## YMgCu$_2$Ge$_2$ (P$\bar{3}$m1)
r²SCAN results
absolute value of eQV_zz/h at the germanium nucleus: 37.3 MHz
highest Ge NQR frequency: 6.22 MHz

## SmNiGe (Pnma)
r²SCAN results
absolute value of eQV_zz/h at the germanium nucleus: 27.8 MHz
highest Ge NQR frequency: 4.61 MHz

## Zr2Co3Cu (P63/mmc)
r²SCAN results
absolute value of eQV_zz/h at the cobalt nucleus: 15.8 MHz
highest Co NQR frequency: 3.38 MHz
copper electric field gradient (V$_{zz}$): -3.98 ×10²¹ V/m²
Cu-site field-gradient asymmetry parameter: 0.00
absolute value of eQV_zz/h at the copper nucleus: 21.2 MHz
highest Cu NQR frequency: 10.6 MHz

## Mg$_2$Zr$_2$GaAl (P$\bar{6}$m2)
r²SCAN results
absolute value of eQV_zz/h at the gallium nucleus: 12.2 MHz
highest Ga NQR frequency: 6.09 MHz
aluminum electric field gradient (V$_{zz}$): 1.18 ×10²¹ V/m²
Al-site field-gradient asymmetry parameter: 0.00
absolute value of eQV_zz/h at the aluminum nucleus: 4.18 MHz
highest Al NQR frequency: 1.25 MHz